{"formula": "C14H20Cl2N2Na2O7S2", "sg": "C2, #5", "xc": "HSE06", "calculated monolayer band gap [eV]": 4.77}
{"formula": "PaO2Cl", "sg": "Cmcm", "xc": "HSE06", "calculated monolayer band gap [eV]": 4.48}
{"formula": "YBrF2", "sg": "R-3m, #166", "xc": "HSE06", "calculated monolayer band gap [eV]": 6.27}
{"formula": "Pb3Bi2Se2S4", "sg": "R-3m", "xc": "HSE06", "calculated monolayer band gap [eV]": 1.12}
{"formula": "Ba4In2O7", "sg": "Cmcm, #63", "xc": "HSE06", "calculated monolayer band gap [eV]": 2.14}
{"formula": "CdAlCl4", "sg": "P-1, #2", "xc": "r²SCAN+rVV10", "calculated monolayer band gap [eV]": 3.54, "calculated smallest direct gap of the isolated layer [eV]": 3.88}
{"formula": "GaSe", "sg": "P-6m2, #187", "xc": "r²SCAN+rVV10", "calculated monolayer band gap [eV]": 2.55, "calculated smallest direct gap of the isolated layer [eV]": 2.64}
{"formula": "SrBiBSe4", "sg": "C2/m", "xc": "HSE06", "calculated monolayer band gap [eV]": 2.61}